DFT results

reaction Zr(cyclo[CCHCHCHCH])(Cp)* → Zr(Cp)* + cyclo[CCHCHCHCH]* on Al-terminated D023-ZrAl3(110) by rev-vdW-DF2 (remark: this method missed its lab check; an adsorbate's ring lies on the surface, and has nearly left its metal) -> forward activation barrier from the adsorbed reactant 0.97 eV
dissociation of adsorbed SiH₂I₂ into adsorbed SiHI₂ and adsorbed H on the Si-terminated (011) surface of PtSi (b < a < c setting) precovered with 10.1 F per nm², supercell area of 1.58 nm² by harmonic transition-state theory on rev-vdW-DF2 (remark: this method missed its lab check on clean surfaces' barriers; the layer has a lower arrangement that the search missed; the surface itself rearranges; counts from the reactant's rearranged layer; the top may be too high, as its layer is in a higher form than the reactant's; may include a further rebuilding of the surface; any barrier to entering the layer is left out) -> common logarithm of the reaction probability per surface collision from the gas phase at 300 °C, layer blocking not included -4.5